cubic CsPbF3 [Pm-3m], -0.5% uniaxial strain along [111]
functional: DFT (LDA)
theoretical band gap: 2.18 eV

1T-HfSe2 [P-3m1], -0.8% biaxial strain in the (0001) plane
functional: optB88-vdW
theoretical band gap: 0.50 eV
expt.: HfSe2 (P-3m1): band gap = 1.13 eV (n-type)